First-principles data

Q: What does LDA give for a neutral As vacancy (site 4 of 4) in In4AlAs4Sb [Cm] (30-atom cell, from the pure elements) (remark: doubtful: it includes the strain energy of another functional's geometry)?
A: The energy of formation is 2.57 eV.